Computed values

compound	space group	method	result
AgAlMn2Te4	I-42m	r2SCAN+rVV10	density ρ 5.14 g/cm³; signed distance to the hull of all other phases (positive above) 12 meV atom⁻¹; atomisation energy per atom 3.45 eV/atom
Hf5MnSb2	I4/mcm	r2SCAN meta-GGA	shear elastic modulus 62 GPa; tensile modulus 158 GPa